Computed values

1. Mg<sub>3</sub>Ag<sub>2</sub>Ga<sub>9</sub> [#71]: r2SCAN meta-GGA density of states within about 0.4 eV of the Fermi level 0.258 states/eV per atom
2. HfTa3C2 [P63/mmc], neutral C vacancy, 48-atom cell: r2SCAN meta-GGA mean outward shift of the defect site's first shell of neighbours 0.011 Å, largest shift of a host atom 0.061 Å
3. Ti<sub>8</sub>Nb [#139], (001) surface, slab thickness = 6.0 Å: HSE06 hybrid DFT work function 3.8 eV
4. PbCO<sub>2</sub>Cl [#12], (110) surface, slab thickness = 16.6 Å: BLYP electron affinity 3.2 eV
5. diarsenic pentasulfide [#15], Se at the S position (Se<sub>S</sub>) (site 2 of 3), 1 out of 20: B1WC theoretical widest gap near the Fermi level 2.138 eV, theoretical gap between filled and empty levels 2.138 eV; vs observed: undoped As2S5 (amorphous): optical gap 2.2 eV (optical absorption edge)
6. SrTcO<sub>3</sub> [#12], (001) surface, slab thickness = 8.2 Å: DFT (PBEsol) electron affinity 3.9 eV
7. Mn<sub>2</sub>Fe<sub>4</sub>PdNi<sub>5</sub> [#10], Co at the Mn position (Co<sub>Mn</sub>), 1 out of 4: HSE06 hybrid DFT (remark: doubtful: it includes the strain energy of another functional's geometry) substitution energy -1.0 eV
8. La<sub>3</sub>Y<sub>2</sub>Au<sub>3</sub> [#71], (001) surface, slab thickness = 10.9 Å: r2SCAN meta-GGA mean distance to the nearest neighbour 3.004 Å, distance between the film's outermost nuclei 9.986 Å, shortest distance between two atoms 2.819 Å
9. MgGa<sub>2</sub>Te<sub>4</sub> [#121], (101) surface, slab thickness = 10.7 Å: DFT (PBEsol) electron affinity 4.1 eV
10. ScInS2 [P63/mmc], (11-20) surface, 5.5 Å film: HSEsol ionization energy 4.7 eV
11. Ba<sub>3</sub>Sc<sub>2</sub>O<sub>7</sub> [#139], neutral Ba vacancy (V<sub>Ba</sub>) (9-fold site), supercell of 60 atoms: r2SCAN meta-GGA (remark: doubtful: a missing or small moment may come from starting with too little spin, or none) density of states within about 0.4 eV of the Fermi level 1.013 states/eV per atom
12. MgAg<sub>6</sub>Al [#123], neutral Ag vacancy (V<sub>Ag</sub>) (site 1 of 2), supercell of 32 atoms: HSE06 hybrid DFT density of states within about 0.4 eV of the Fermi level 0.257 states/eV per atom